First-principles data

Compound; Case; Method; Remark; Result
gas-phase ion-pair formation e⁻ + Al(CH2Ph)Cl2 → AlCl2⁻ + CH2Ph⁺ + e⁻; -; B2GP-PLYP-D3(BJ)//ωB97X-D3(BJ); not checked against measurements; thermochemical threshold E_th(0 K) 7.88 eV
an isolated pair of neutral Al and I atoms; lowest electronic state found, classical scattering by the repulsive part of the potential, by centre-of-mass energy; scalar-relativistic PBE0; not checked against measurements; "transport cross-section σ_tr at E = 100 eV 4.20 Å²; transport cross-section σ_tr at E = 300 eV 2.42 Å²; transport cross-section σ_tr at E = 1000 eV 1.23 Å²; transport cross-section σ_tr at E = 3000 eV 0.577 Å²"